DFT results

## α-cristobalite SiO2(101) surface with 4.9 single silanol groups per nm², band of the symmetric Si-C stretch of CH3 bonded to Si (mixed with the motion of the slab's own bonds; symmetric Si-O stretch of O bonded to two Si; one mode per cell) at the reacting site after the step O-H* + SiMe3(OEt) → O-SiMe2(OEt)* + CH4, supercell cross-section 1.6 nm²
r2SCAN+rVV10 results
remark: the product may have lower forms; less sure, as it couples to atoms that were held
share of the named motion in the band: 48 %